{"compound": "amorphous gallium zinc oxide with an atomic Ga:Zn ratio of 5:1", "system": "O atom (bonded to 3 Ga at 1.89 to 1.94 Å) (the higher in coupling of 2 such), no defects, quench #6", "method": "LAK on r²SCAN geometries", "remark": "such values missed their lab check; a learned potential made the glass", "quadrupole coupling C_Q of ¹⁷O [MHz]": 6.39}
{"compound": "beta-Ga2O3", "system": "substitutional sodium impurity at the gallium site (NaGa), 6-fold O-coordinated Ga site, mean distance 2.00 Å, total magnetic moment 2 μB for q = +2 and 1 μB for q = +1", "method": "DD-r²SCAN", "remark": "the host also self-traps holes; from an extrapolated curve; such barriers missed their lab check, and real ones can be far lower", "classical capture barrier from the configuration-coordinate curves (hole capture at charge +1) [eV]": 0.00}